Compound; Symmetry; Case; Functional; Remark; Result; lab value
Pt2S3 (platinum sesquisulfide); R-3m; neutral platinum vacancy (3-fold site), cell size N_atoms = 40; HSE06; -; density of states within about 0.4 eV of the Fermi level 0.182 states/eV per atom; -
Pt1 S1 Se1; Pm; freestanding sheet, 2 layers thick; r²SCAN+SOC; -; theoretical band gap 0.9 eV; -
In3GaSe4; Cm; sheet, 1 layer; TASK; -; mean electron effective mass 0.23 electron masses; -
rocksalt lead sulphide; -; lead-site selenium, 1 out of 16; LAK; -; "net spin moment of the cell 2 μB; largest spin moment on one atom 0.739 μB"; -
O1 Rb1 Tl1 (010) surface; C2/m; film 11.0 angstroms in thickness; HISS+SOC; -; theoretical smallest direct gap 2.172 eV; -
As3 Ga4 In1 P2; I-4m2; -; PET-OMat-S (machine-learned potential); -; formation energy -0.3 eV per atom; -
As3 Sc5; P6_3/mcm; neutral scandium vacancy (8-fold site), cell size N_atoms = 48; r²SCAN+SOC; -; density of states within about 0.4 eV of the Fermi level 0.691 states/eV per atom; -
Hf1 K2 Se4 Sn1; P2/m; tin-site indium, 1 out of 4; HSE06; doubtful: it includes the strain energy of another functional's geometry; substitution energy 0.1 eV; -
Sc2 Si1 Te1 (10-10) surface; R-3m; film 6.8 angstroms in thickness; PBEsol; -; work function 3.2 eV; -
NbW5Mo4; P4/mmm; (101) surface, 12.4 Å film; r²SCAN+SOC; -; work function 3.9 eV; -
Cr1 Nb3; Fm-3m; neutral niobium on the chromium site, cell size N_atoms = 32; TM; -; density of states within about 0.4 eV of the Fermi level 1.261 states/eV per atom; -
Cd3Hg2SeTe4; R3m; (11-20) surface, 9.1 Å film; BEEF-vdW; -; theoretical smallest direct gap 1.034 eV; -
Al1 Ge1 Te3; P-31m; -; HSE06+D3; doubtful; mean electron effective mass 0.41 electron masses; -
Pd1 Pt6 Ru1; P4/mmm; neutral platinum vacancy (next to 8 Pt and 4 Ru), cell size N_atoms = 32; HSE06; -; density of states within about 0.4 eV of the Fermi level 0.895 states/eV per atom; -
B1 Co1 La1 N1 (100) surface; P4/nmm; film 12.9 angstroms in thickness; TASK; -; work function 2.4 eV; -
Al1 In4 Ti5 (101) surface; P4/mmm; film 11.6 angstroms in thickness; HSEsol; -; work function 3.6 eV; -
Co2 Ni1 Ta1 (100) surface; I-4m2; film 7.2 angstroms in thickness; vdW-DF-cx; doubtful: it includes the strain energy of another functional's geometry; surface energy 3.4 J/m²; -
Co1 Nb1 Si1 (001) surface; P4/nmm; film 6.2 angstroms in thickness; TM; -; surface energy 2.8 J/m²; -
Ge1 Ru2 Si1 Y1; -; thin (100)-oriented layer, ~8 Å thick, outermost Ru replaced by Fe; r2SCAN; -; theoretical band gap 0.0 eV; -
Ag4 Mg5 Pd1 (101) surface; P4/mmm; film 12.7 angstroms in thickness; r²SCAN+SOC; -; density of states within about 0.2 eV of the Fermi level 0.319 states/eV per atom; -
Y4N2Te3; C2/m; (010) surface, 6.1 Å film; HSE06; -; ionization potential 4.3 eV; -
Al4 Co1 Ir1 Rh2 (11-20) surface; R-3m; film 10.4 angstroms in thickness; r²SCAN+rVV10; -; work function 5.1 eV; -
N4 Nb1 Ti1 Zr2; P4mm; -; r2SCAN; -; formation energy -1.7 eV per atom; -
BaTa2O6 (barium metatantalate); P-31m; -; PBEsol; -; static dielectric constant 16; BaTa2O6 (phase not stated): static permittivity 22 (film)
Mg2Ge2PAs3; C2; Si substituting for Ge, 1 in 8; SCAN+rVV10; doubtful: it includes the strain energy of another functional's geometry; substitution energy -0.3 eV; -
Bi1 In1 Mn2 O6; R3; manganese-site magnesium (site 1 of 2), 1 out of 8; r2SCAN; -; substitution energy -1.5 eV; -
B1 Ca1 Ru2 Si2; P4/mmm; -; PET-OMat-S (machine-learned potential); -; volume 15 Å³ per atom; -
As4 Ga2 In6 P1 Sb3; Fmm2; -; HSE06; -; theoretical band gap 0.3 eV; -
Ga5AlSb6; Pmm2; In substituting for Ga (site 2 of 3), 1 in 10; mBEEF; doubtful: it includes the strain energy of another functional's geometry; substitution energy 0.1 eV; -
Ag4 Ba3 Ca1 F4 Se2 Te2; I4mm; -; PBEsol; -; theoretical band gap 1.0 eV; -
In4 S2 Se3 Te1; Pm; freestanding sheet, 2 layers thick; r²SCAN+D3(BJ); doubtful; electron affinity 5.9 eV; -
Pb3 S1 Se1 Te1; C2/c; -; HSE06; -; formation energy -0.5 eV per atom; -